Computed values

Ga3P2As [P3m1], (11-20) surface, 7.7 Å film by HSE06@PBE -> calculated smallest direct gap 2.204 eV
orthorhombic PtSi (100) [#62], 5.6 Å film by DFT (LDA) -> electron work function 5.3 eV [measured: PtSi (Pnma): work function = 5.4 eV (approximate mid-value of reported values)]
MoW$_{2}$N$_{3}$ [#155] by DFT-r2SCAN -> electronic density of states near the Fermi level (within about 0.4 eV) 0.532 states/eV per atom
ordered Ta$_{0.25}$Nb$_{0.75}$N [#5] by DFT-PBEsol -> calculated band-gap energy 0.4 eV
TiSiN$_{2}$O (010) [#9], 5.8 Å film by DFT (LDA) (remark: doubtful: it includes the strain energy of another functional's geometry) -> surface energy per unit area 1.7 J m-2
Al$_{4}$PN$_{2}$As [#38] by TPSS -> calculated band-gap energy 0.0 eV
ordered Sn$_{0.375}$Ge$_{0.625}$ [#26] by PBE+SOC -> electronic density of states near the Fermi level (within about 0.4 eV) 0.079 states/eV per atom
ordered In$_{0.5}$Ga$_{0.5}$AlO$_{3}$ [#8], Va$_\text{O}^{×}$ (next to 1 Ga), 30-atom cell by DFT-r2SCAN -> calculated largest gap near E$_{F}$ 2.933 eV, calculated gap between the highest occupied and lowest unoccupied levels 2.933 eV